First-principles data

hcp cadmium metal (P6$_{3}$/mmc, no. 194), -4.5% biaxial strain in the (10-10) plane; revPBE+D3(BJ); DOS near E$_{F}$ (about ±0.2 eV) 0.307 states/eV per atom
Re2S3Se, sheet; DFT (LDA); DOS near E$_{F}$ (about ±0.2 eV) 0.281 states/eV per atom
Cu3Ni (I4/mmm), -2% uniaxial strain along [100]; DFT-PBEsol (remark: doubtful: the average over energy may be far from the value at the Fermi level itself, and can even change the other way); DOS near E$_{F}$ (about ±0.2 eV) 0.467 states/eV per atom
GeSi2C2Sn (Imm2); DFT-r2SCAN; DOS near E$_{F}$ (about ±0.2 eV) 0.228 states/eV per atom
FePdB2 (Amm2); DFT-r2SCAN; DOS near E$_{F}$ (about ±0.2 eV) 0.384 states/eV per atom; ⟨v$_{F}$⟩ 3.568 10⁵ m/s; spin polarization around the Fermi energy -37.74 %; largest on-site spin moment 2.026 Bohr magnetons
InGaNAs (R3m, no. 160); revPBE (remark: doubtful); DOS near E$_{F}$ (about ±0.2 eV) 0.306 states/eV per atom; ⟨v$_{F}$⟩ 3.575 10⁵ m/s
SrZrAs$_{2}$ (R$\bar{3}$m, no. 166); DFT-PBEsol; DOS near E$_{F}$ (about ±0.2 eV) 0.177 states/eV per atom; ⟨v$_{F}$⟩ 5.918 10⁵ m/s
KNi$_{2}$PBr (I4mm, no. 107), at 2 GPa; TPSS; DOS near E$_{F}$ (about ±0.2 eV) 0.669 states/eV per atom
InAlCO (P3m1, no. 156); PBE+D3 (remark: doubtful: the average over energy may be far from the value at the Fermi level itself, and can even change the other way); DOS near E$_{F}$ (about ±0.2 eV) 0.136 states/eV per atom
TaNbN2 (C2/m), -1.5% biaxial strain in the (001) plane; DFT (LDA); DOS near E$_{F}$ (about ±0.2 eV) 0.186 states/eV per atom
Li$_{2}$NiTiS$_{4}$ (P2/m, no. 10), -1% uniaxial strain along [001]; DFT-PBEsol; DOS near E$_{F}$ (about ±0.2 eV) 0.542 states/eV per atom; spin polarization around the Fermi energy -12.38 %; largest on-site spin moment 0.322 Bohr magnetons; E$_{strained}$ − E$_{unstrained}$ 0.366 meV atom⁻¹; uniaxial tensile stress (negative in compression) -0.475 GPa
SrInSi$_{2}$ (P4/mmm, no. 123), at 0.5 GPa; revPBE; DOS near E$_{F}$ (about ±0.2 eV) 0.459 states/eV per atom
Ta$_{4}$WN$_{5}$ (P$\bar{6}$m2, no. 187); TPSS; DOS near E$_{F}$ (about ±0.2 eV) 0.248 states/eV per atom
GeGa$_{2}$Te$_{4}$ (R3m, no. 160), +0.8% biaxial strain in the (0001) plane; rev-vdW-DF2 (remark: doubtful); DOS near E$_{F}$ (about ±0.2 eV) 0.270 states/eV per atom
KNaBr$_{3}$ (R$\bar{3}$c, no. 167); PBE+D4; DOS near E$_{F}$ (about ±0.2 eV) 1.220 states/eV per atom
ordered Hf$_{0.5}$Zr$_{0.5}$N (P$\bar{6}$m2, no. 187); rVV10; DOS near E$_{F}$ (about ±0.2 eV) 0.269 states/eV per atom
ordered Pd$_{2}$Ge$_{0.5}$Si$_{0.5}$ (P$\bar{6}$m2, no. 187), at 2.5 GPa; DFT-PBE; DOS near E$_{F}$ (about ±0.2 eV) 0.476 states/eV per atom
MoRe (Cmm2); DFT-r2SCAN; DOS near E$_{F}$ (about ±0.2 eV) 0.842 states/eV per atom
ordered TiS$_{1.5}$Se$_{0.5}$ (P3m1, no. 156), at 1 GPa; PBE+D3(BJ); DOS near E$_{F}$ (about ±0.2 eV) 0.239 states/eV per atom
TaWSe$_{4}$ (P$\bar{6}$m2, no. 187); DFT-PBEsol; DOS near E$_{F}$ (about ±0.2 eV) 0.441 states/eV per atom
Cr$_{2}$PBr$_{2}$I (Pmm2, no. 25), +1.5% shear strain between [100] and [001]; DFT (LDA); DOS near E$_{F}$ (about ±0.2 eV) 0.309 states/eV per atom; spin polarization around the Fermi energy 99.99 %; largest on-site spin moment 3.587 Bohr magnetons
NbMoSe$_{4}$ (P$\bar{6}$m2, no. 187); DFT-PBEsol; DOS near E$_{F}$ (about ±0.2 eV) 0.468 states/eV per atom
Co$_{3}$Sn$_{2}$ (R$\bar{3}$m, no. 166); DFT-PBEsol; DOS near E$_{F}$ (about ±0.2 eV) 1.204 states/eV per atom; spin polarization around the Fermi energy -50.67 %; largest on-site spin moment 0.451 Bohr magnetons
Ga2Se2Te, sheet, on the lattice of Sb2Se2Te; DFT-PBEsol (remark: doubtful); DOS near E$_{F}$ (about ±0.2 eV) 0.526 states/eV per atom
titanium monophosphide (P6$_{3}$/mmc, no. 194); DFT-PBE; DOS near E$_{F}$ (about ±0.2 eV) 0.718 states/eV per atom; ⟨v$_{F}$⟩ 3.454 10⁵ m/s
NbMoIr$_{6}$ (P$\bar{6}$m2, no. 187), at 2.5 GPa; DFT-r2SCAN; DOS near E$_{F}$ (about ±0.2 eV) 0.436 states/eV per atom
Ni2OSI2 (Pmm2), +3.6% shear strain between [010] and [001]; DFT (LDA); DOS near E$_{F}$ (about ±0.2 eV) 0.546 states/eV per atom
HfTaO$_{4}$ (R$\bar{3}$m, no. 166); DFT (LDA); DOS near E$_{F}$ (about ±0.2 eV) 0.864 states/eV per atom
LaFe$_{3}$O$_{6}$ (P3m1, no. 156); DFT-PBEsol (remark: not the ground state; doubtful); DOS near E$_{F}$ (about ±0.2 eV) 0.508 states/eV per atom
Ge$_{2}$SiC (P$\bar{4}$m2, no. 115), +1% biaxial strain in the (001) plane; DFT-PBE; DOS near E$_{F}$ (about ±0.2 eV) 0.064 states/eV per atom; E$_{strained}$ − E$_{unstrained}$ 1.937 meV atom⁻¹; avg. in-plane stress (+ = tension) 1.857 GPa
rocksalt scandium mononitride, -3.6% uniaxial strain along [110]; DFT-PBEsol; DOS near E$_{F}$ (about ±0.2 eV) 0.034 states/eV per atom; E$_{strained}$ − E$_{unstrained}$ 19.22 meV atom⁻¹; uniaxial tensile stress (negative in compression) -15.65 GPa
Pt$_{2}$CuAu (Fm$\bar{3}$m, no. 225); WC; DOS near E$_{F}$ (about ±0.2 eV) 0.898 states/eV per atom; ⟨v$_{F}$⟩ 3.277 10⁵ m/s